{"compound": "Ge1 Si3 Ti1 Zr1", "space_group": "C2", "system": "uniaxially strained by +2.4% along [001]", "method": "revTPSS", "density of states within about 0.2 eV of the Fermi level [states/eV per atom]": 0.369}
{"compound": "Co1 Fe5 Ni1", "space_group": "Cm", "system": "-4.5% biaxial strain parallel to (100), zero out-of-plane strain", "method": "DFT (r2SCAN)", "density of states within about 0.2 eV of the Fermi level [states/eV per atom]": 0.628, "spin polarisation near the Fermi level [%]": -61.26, "largest spin moment on one atom [μB]": 2.781, "energy relative to the unstrained cell [meV/atom]": 77.65, "mean in-plane stress, positive in tension [GPa]": -26.53}
{"compound": "S1 Se3 Te2 Zr3", "space_group": "P3m1", "method": "HSE06+D3(BJ)", "density of states within about 0.2 eV of the Fermi level [states/eV per atom]": 0.101}
{"compound": "MoPd5", "space_group": "Cmmm", "method": "DFT (LDA)", "density of states within about 0.2 eV of the Fermi level [states/eV per atom]": 0.899}
{"compound": "molybdenum monophosphide", "space_group": "P6̄m2", "system": "+2% biaxial strain parallel to (112̄0), zero out-of-plane strain", "method": "DFT (r2SCAN)", "density of states within about 0.2 eV of the Fermi level [states/eV per atom]": 0.395, "mean Fermi velocity [10⁵ m/s]": 6.095, "energy relative to the unstrained cell [meV/atom]": 20.31, "mean in-plane stress, positive in tension [GPa]": 10.75}
{"compound": "CaScPb6", "space_group": "P4/mmm", "system": "on the lattice of CaScIn6", "method": "vdW-DF-C09", "density of states within about 0.2 eV of the Fermi level [states/eV per atom]": 0.507}
{"compound": "cobalt cyanamide", "space_group": "P6₃/mmc", "method": "DFT (r2SCAN)", "density of states within about 0.2 eV of the Fermi level [states/eV per atom]": 0.337, "shear modulus (Hill average) [GPa]": 74.87, "Young's modulus (Hill average) [GPa]": 197.0, "elastic constant C11 [GPa]": 233.9, "elastic constant C12 [GPa]": 84.55, "elastic constant C13 [GPa]": 138.0}
{"compound": "MnRhCoGe", "space_group": "F-43m", "system": "-1% uniaxial strain along [111]", "method": "hybrid DFT (HSE06)", "density of states within about 0.2 eV of the Fermi level [states/eV per atom]": 0.246, "spin polarisation near the Fermi level [%]": 42.97, "largest spin moment on one atom [μB]": 3.848}
{"compound": "Al1 Ga1 Te2", "space_group": "I4/mcm", "system": "cell parameters taken from GaAlSe₂", "method": "DFT (LDA)", "density of states within about 0.2 eV of the Fermi level [states/eV per atom]": 0.063}
{"compound": "Au1 Cd4 Pt3", "space_group": "P4/mmm", "method": "DFT (r2SCAN)", "density of states within about 0.2 eV of the Fermi level [states/eV per atom]": 0.261}
{"compound": "As3 B1 In3 N1", "space_group": "R3m", "method": "DFT (r2SCAN)", "density of states within about 0.2 eV of the Fermi level [states/eV per atom]": 0.163}
{"compound": "Fe1 In1 Ru1 V1", "space_group": "F4̄3m", "method": "r2SCAN+SOC", "remark": "doubtful: a missing or small moment may come from starting with too little spin, or none", "density of states within about 0.2 eV of the Fermi level [states/eV per atom]": 0.133}